Crystal & Symmetry & Case & Theory & Remark & Principal ⁷Li hyperfine value (smallest in size) [MHz] & Principal ⁷Li hyperfine value (middle in size) [MHz] & Principal ⁷Li hyperfine value (largest in size) [MHz] \\
\hline
MgO & Fm-3m, cubic & pair made of H at an interstitial site and substitutional Li on the Mg site (H$_\text{i}$–Li$_\text{Mg}$), charge -1, spin 1/2, about C3v symmetry, nucleus: Li with 1 H at 1.69 Å and 3 O at 2.00 Å, part of the defect, 1.69 Å from the atom with the most spin & HSE06 & this charge is never the stable one & 15.5 & 15.5 & 27.9 \\
InGaZnO$_4$ & P2/m, monoclinic & pair made of substitutional W on the In site and substitutional Li on the Zn site (W$_\text{In}$–Li$_\text{Zn}$), Ga and Zn ordered in rows, charge 0, spin 1, on the In site with 6 O at a mean 2.19 Å, about C1 symmetry, nucleus: Li with 4 O at 1.96 to 2.05 Å, part of the defect, 3.51 Å from the atom with the most spin & HSE06 & sensitive to the k-mesh & -0.34 & -0.37 & 1.68 \\
C & Fd-3m, cubic & Li substitutional (Li$_\text{C}$), charge -1, spin 1, about Cs symmetry, nucleus: Li with 6 C at 1.68 to 2.45 Å, part of the defect, 1.81 Å from the atom with the most spin & HSE06 & - & 0.99 & 1.40 & -8.35 \\
beta-Ga$_2$O$_3$ & - & pair made of substitutional Ti on the Ga site and substitutional Li on the Ga site (Ti$_\text{Ga}$–Li$_\text{Ga}$), charge 0, spin 1/2, on the Ga site with 4 O at a mean 1.84 Å and the Ga site with 6 O at a mean 2.00 Å, about C1 symmetry, nucleus: Li with 4 O at 1.84 to 1.95 Å, part of the defect, 1.95 Å from the atom with the most spin & HSE06 & - & 2.87 & -5.26 & -6.03 \\